yttrium hexaboride [Pm-3m]
functional: r²SCAN
remark: without LO-TO splitting
highest Γ-point phonon frequency: 1350 1/cm

Sn5Ge3O8 [Cm]
functional: DFT-LDA
computed lowest direct bandgap: 1.571 eV

WMo3Te8 [Imm2]
functional: rVV10
mean atomic volume: 26.6 A^3/atom

cubic perovskite sodium antimonate
functional: BLYP
remark: doubtful: it includes the strain energy of another functional's geometry
relative total energy (Pnma phase taken as zero): 91.18 meV atom⁻¹

CsGeI2Br [Pmmm], uniaxial [100] strain of +2%
functional: PBE0
computed lowest direct bandgap: 3.227 eV

Sc2AlN3 [Immm], +4.5% [001]/[100] shear strain
functional: GGA-PBEsol
lowest optical phonon frequency at Γ (imaginary shown as negative): 115.9 1/cm

BaSr3 [Fm-3m]
functional: GGA-PBEsol
mean atomic volume: 53.3 A^3/atom

Tl3SbS3 [R3m], +2.25% [0001]/[1-100] shear strain
functional: GW (G₀W₀@PBEsol)
remark: doubtful: the k-points may have missed a band edge, or a crossing of bands
computed band gap: 1.67 eV
lab value: unstrained Tl3SbS3 (R3m): band gap = 1.48 eV (direct)

rutile HfO2 [P42/mnm]
functional: SCAN
remark: doubtful: it includes the strain energy of another functional's geometry
ΔEf: -3.89 eV per atom
lab value: HfO2 (phase not stated): formation enthalpy = -271.5 kcal/mol, or -3.924 eV/atom (298 K)

NaMn2O4 [Pnma]
functional: PBE+U
mean atomic volume: 10.6 A^3/atom

Sn2GeSe6 [P-31m], biaxially strained by +1.2% in the (0001) plane
functional: rev-vdW-DF2
strain energy: 2.462 meV atom⁻¹
average in-plane stress (tensile positive): 1.317 GPa

Mo4SSeTe6 [P3m1], biaxially strained by +1.6% in the (0001) plane
functional: r²SCAN+rVV10
lattice parameter a: 3.522 angstrom
c-axis lattice parameter: 27.41 angstrom
calculated density: 7.110 g/cm3
average nearest-neighbour interatomic distance: 2.656 angstrom
distance from sulfur to the closest atom in its first coordination shell: 2.475 angstrom
maximum distance from S to its first-shell neighbors: 2.475 angstrom